When the reaction O-H* + HfCp2Me2 → O-Hf(C5H5)2Me* + CH4 (HfCp2Me2 = bis(cyclopentadienyl)dimethylhafnium) at a full inhibitor layer of acetic acid (bound by AcOH + OH* → C2H3O2* + H2O; 3.4 per nm²), less one molecule per cell, on amorphous SiO2 with 4.1 OH per nm² (1.45 nm² cell, gas at 10 Pa) is calculated with transition-state theory on ωB97M-V//r2SCAN+rVV10 (remark: not checked against measurements; one patch of a glass that a learned potential made; the slab has a lower form; with estimated vibrations), the lg(r_net / s⁻¹) per site, competing pathways excluded, T = 150 °C is -1.8, the lg(r_net / s⁻¹) per site, competing pathways excluded, T = 250 °C is -1.8 and the lg(r_net / s⁻¹) per site, competing pathways excluded, T = 350 °C is -1.8.
We ran RPBE//rev-vdW-DF2 on the reaction ring-C6* → chain-C6* on Al/Sc-terminated Al3Sc(111) (chain-C6: a chain of bare carbon atoms, ring-C6: a ring of bare carbon atoms) and found that its reaction barrier measured from the adsorbed reactant is 1.36 eV.